Calculated properties

dissociative electron attachment to gas-phase RhOCl yielding RhCl⁻ + O was studied in r2SCAN-D4//ωB97X-D3(BJ) (remark: not checked against measurements), where its Eth (thermochemical, 0 K) equals 2.67 eV.